{"formula": "clean Mo(110) surface", "case": "C atom (bonded to 3 H and N; one of 4 alike) of intact adsorbed Zr(NEtMe)4, coverage 0.65 per nm²", "xc": "RPBE ΔSCF on r2SCAN+rVV10 geometries", "remark": "its lab check passed, but had no case like this", "C 1s binding energy (referenced to the Fermi level, calibrated to one measured line) [eV]": 285.51}
{"formula": "bare Cu(111)", "case": "N atom (bonded to 2 H and C, and to Cu of the surface) of intact adsorbed (3-aminopropyl)triethoxysilane, coverage 0.67 per nm²", "xc": "RPBE ΔSCF on r2SCAN+rVV10 geometries", "remark": "its lab check passed, but had no case like this", "N 1s binding energy (referenced to the Fermi level, calibrated to one measured line) [eV]": 399.73}
{"formula": "P-4m2 InAlP₂ doped with 1.4×10²¹ cm⁻³ C (12.5% of the Al sites)", "case": "ordered alloy, periodic array of neutral dopants, at the undoped r2SCAN lattice, site symmetry m, no spin-orbit coupling", "xc": "TASK on r2SCAN geometries", "remark": "not checked against measurements; another form is close in energy, and other methods may prefer it", "energy shift of the bottom of the conduction band on doping, with the cores of the host atoms lined up [eV]": 0.185, "remaining spectral weight at the bottom of the conduction band [%]": 67, "C contribution to the conduction band minimum [%]": 0.7, "CBM spin splitting (minority − majority) [eV]": 0.037}
{"formula": "a Ge dangling bond (backed by two Ge and one Si) near the interface of SiO2 on relaxed Si0.25Ge0.75(001)", "case": "0.5 Å into the Si0.25Ge0.75 from interface 2, total charge 0, reaction: Ge-H + H′2 → Ge-H′ + HH′", "xc": "HISS", "remark": "one path at one site in one model; the same calculation in HSE06 missed its lab check", "reactant-state energy measured from the neutral passivated site and a gas-phase H₂ molecule at infinite separation [eV]": 0.04, "transition-state energy relative to the isolated neutral passivated site and gas-phase H₂ [eV]": 3.22, "E_FS relative to isolated neutral passivated site + H₂(g) [eV]": 0.70}
{"formula": "hydroxylated α-Al2O3(0001), with 15.3 bridging OH per nm²", "case": "reaction O-H* + Pt(acac)2 → O-Pt(acac)* + Hacac (first ligand exchange), 1.37 nm² cell", "xc": "transition-state theory on r2SCAN+rVV10", "remark": "this method missed its lab check on barriers", "lg(k/s⁻¹) for passage over the barrier from the adsorbed state at 100 °C": -15.0, "lg(k/s⁻¹) for passage over the barrier from the adsorbed state at 200 °C": -9.0, "lg(k/s⁻¹) for passage over the barrier from the adsorbed state at 300 °C": -5.2, "lg(k/s⁻¹) for passage over the barrier from the adsorbed state at 400 °C": -2.4}
{"formula": "first-order saddle point on the gas-phase protolysis pathway from NbF₄I + HI to NbF₃I₂ + HF", "case": "singlet path", "xc": "ωB97X-D3(BJ)", "unsigned imaginary frequency ν_i [cm-1]": 834, "sum of Hirshfeld charges on the atoms of the first reactant [e]": -0.04}
{"formula": "Zn2SnO4", "sg": "P4122", "case": "Pd on Sn's site", "xc": "HSE06", "remark": "a charge may not be stable; the carriers may be the host's own", "maximum stable charge state [e]": 2}
{"formula": "aqueous cleavage of the Si-Si bond of SiF3-SiH2CH3 (a cluster model of carbon-doped silicon) by F⁻", "case": "3 further explicit waters, etchant at 1 mol/L, associative path", "xc": "PBE0-D3(BJ)/SMD//B3LYP-D4", "remark": "this method missed its lab check; the change with temperature is unreliable", "decadic logarithm of the Eyring–Polanyi rate per bond in s⁻¹ at 80 °C with etchant at 1 mol dm⁻³": -1.8}
{"formula": "hexagonal germanium oxide", "case": "point defect F_O, with the pure elements as reservoirs", "xc": "HSE06", "remark": "not checked against measurements", "E_form (E_F at midgap) [eV]": -0.52}
{"formula": "bare NiSi(010), in the setting Pnma, whose b is the shortest axis", "case": "Cl atom (in Cl4W; bonded to W) of reacted WCl5 (split into Cl4W (on Ni and Si) and Cl (on Si)), coverage 0.89 per nm²", "xc": "r2SCAN ΔSCF on r2SCAN+rVV10 geometries", "remark": "its lab check passed, but had no case like this; the thin slab distorts; the surface is metastable, as it has a lower form; other products may be lower; a charge-transfer final state, so the main line may lie higher", "Cl 2p3/2 binding energy (referenced to the Fermi level, calibrated to one measured line) [eV]": 198.31}
{"formula": "zinc-blende Si₀.₅Ge₀.₅", "case": "Hᵢ–V_Si center, an ordered alloy, net spin 1 μB at charge 0 and 2 μB at charge -1", "xc": "DD-r2SCAN", "remark": "the spin is unsure; such values missed their lab check", "luminescence band width at 0 K for capture of an electron by the defect with charge 0 [eV]": 0.08, "spectral width of the emission at T = 0 K (h⁺ capture, initial q = -1) [eV]": 0.06}
{"formula": "amorphous Ga-Zn mixed oxide with a molar Ga-to-Zn ratio of 2:1", "case": "Ga atom (bonded to 4 O; 2.52 Å from the defect) at interstitial H (charge +1; as a hydroxyl; nearest metals Zn at 2.4 Å, Ga at 2.4 Å, Ga at 2.5 Å, Zn at 2.6 Å and Ga at 2.7 Å)", "xc": "r2SCAN", "remark": "not checked against measurements; a learned potential made the glass; without the cell's charged background, about 0.2 eV higher per unit of positive charge; with the core hole its sign may differ", "initial-state contribution to the Ga 1s binding energy shift from the average over Ga atoms in the defect-free film [eV]": 0.19, "Ga 1s binding energy shift without final-state effects, relative to the same atom in the absence of the defect [eV]": 0.07}